Simulation summary

We ran r2SCAN meta-GGA on orthorhombic Cu4LaBa2O8 in Cmmm and found that its ΔH_f is -1.87 eV/atom.
When CuPt-ordered GaAlAs2 in R3m is calculated with r²SCAN+rVV10, the ΔH_f is -0.52 eV/atom.
When tetragonal BeAg3Te4 in I-42m is calculated with r2SCAN meta-GGA, the ΔH_f is -0.06 eV/atom.
In the lab, Cu2GeTe3 (phase not stated) shows a formation enthalpy of -92 kJ/mol (298 K, EMF). We ran r2SCAN meta-GGA on monoclinic Cu2GeTe3 in Cc and found that its ΔH_f is -0.12 eV/atom.
When monoclinic NbTi5C3 in C2/m is calculated with r2SCAN meta-GGA, the ΔH_f is -0.69 eV/atom.
When triclinic Cu8Ag4Sb4SiTe16 in P1 (spin-unpolarized) is calculated with r²SCAN+rVV10, the ΔH_f is -0.01 eV/atom.
When La2Pd4Cu3 in Cmce is calculated with r2SCAN meta-GGA, the ΔH_f is -0.54 eV/atom.
We ran r²SCAN+rVV10 on rhombohedral Y6TeO12 in R-3 and found that its ΔH_f is -3.46 eV/atom.
Measurements on Al2Si2O7 (metakaolinite) find a formation enthalpy of -3341 kJ/mol, or -3.1481 eV/atom (298 K). We ran r²SCAN+rVV10 on monoclinic Al2Si2O7 in P2_1/c and found that its ΔH_f is -3.17 eV/atom.
We ran r2SCAN meta-GGA on rhombohedral SnTiS2 in R-3m and found that its ΔH_f is -1.12 eV/atom.
We ran GGA-PBEsol on Zr2N in P42/mnm and found that its ΔH_f is -1.38 eV/atom.
When Y8TcSi7O28 in P1 is calculated with r2SCAN meta-GGA, the ΔH_f is -3.35 eV/atom.